## BrI2La (#63), ultrathin sheet, 1L
HSE06+D3 results
cleavage energy: 0.15 J/m²

## RuGa (P4/mmm), neutral Ru-on-Ga antisite, under -1.5% of biaxial strain in the (001) plane, 32-atom cell
PBEsol results
mean outward shift of the defect site's first shell of neighbours: 0.013 Å
largest shift of a host atom: 0.026 Å

## silver carbonate (#11), Ge incorporated on the C sublattice, substituted fraction x = 1/6
r2SCAN results
lattice constant a: 3.188 Å
lattice constant b: 9.890 Å
lattice constant c: 4.901 Å
mean distance from the doped site to its 3 nearest neighbours: 1.727 Å
change in volume per atom: 2.809 %

## potassium sodium bismuth bromide (KNa2BiBr6) (#146)
HSE06 results
calculated widest gap near the Fermi level: 4.518 eV
calculated gap between filled and empty levels: 4.518 eV

## ordered Zr0.5Ti0.5Zn2Al5 (#2)
LDA results
remark: doubtful: it includes the strain energy of another functional's geometry
formation energy: -0.18 eV per atom

## lanthanum hafnium germanide (LaHfGe3) (#194), (11-20) face, film 12.8 angstroms in thickness
PBEsol results
surface energy: 1.38 J/m²

## titanium indium oxide (Ti6In2O) (#225), (111) face, film 9.5 angstroms in thickness
PBEsol results
work function: 4.54 eV

## yttrium hafnium nitride (Y5Hf3N8) (#166), neutral Hf self-interstitial, 32-atom simulation cell
PBEsol results
density of states within about 0.4 eV of the Fermi level: 0.236 states/eV per atom

## calcium orthostannate (#55), C incorporated on the O sublattice (5-fold site), substituted fraction x = 1/32
SevenNet-0+D3(BJ) (machine-learned potential) results
substitution energy: 8.07 eV

## yttrium nitride (Y4N3) (#166)
r2SCAN results
formation energy: -1.68 eV per atom

## Co7Ga3 intermetallic (#12), (100) face, film 11.3 angstroms in thickness
HSE06 results
calculated band gap: 0.00 eV

## niobium molybdenum germanide (NbMoGe4) (#12)
HSE03 results
density of states within about 0.2 eV of the Fermi level: 0.265 states/eV per atom

## Sr3Zn8Ga3 intermetallic (#2), neutral Zn monovacancy (6-fold site), 28-atom simulation cell
r2SCAN results
density of states within about 0.4 eV of the Fermi level: 0.405 states/eV per atom

## Mg2AuGaSe4 (I-42m), (100) surface, 8.9 Å film
HSE06 results
electron affinity: 4.44 eV

## Ni5O8 (C2/m)
PBEsol results
remark: not the ground state
density of states within about 0.4 eV of the Fermi level: 0.519 states/eV per atom
spin polarisation near the Fermi level: -16.30 %
largest spin moment on one atom: 0.969 μB

## titanium niobium tantalum carbide (TiNb2TaC4) (#123), neutral C monovacancy (next to 2 Nb, 2 Ta and 2 Ti), pure-element reservoirs, 32-atom supercell
PET-OMAD-S (machine-learned potential) results
formation energy: 0.55 eV